Simulation summary

crystal; system; theory; remark; activation barrier (from the adsorbed state) [eV]; transition-state energy (relative to the separated reactants) [eV]
bare Ru(0001) surface; reaction C6H6 → C6H5* + H* (by C-H scission), A = 1.01 nm² per cell; RPBE//r²SCAN+rVV10; r2SCAN+rVV10 missed its lab check on barriers; 0.90; 0.32